Calculated properties

## ordered Ga0.5Al0.5Sb (P-4m2), Zr_{Ga}, ordered alloy
r²SCAN+rVV10 results
distance from the Zr atom to its nearest neighbour, Sb (charge +1): 2.81 Å
displacement of the Zr atom from the lattice site (charge +1): 0.09 Å
distance from the Zr atom to its nearest neighbour, Sb (charge 0): 2.82 Å
displacement of the Zr atom from the lattice site (charge 0): 0.03 Å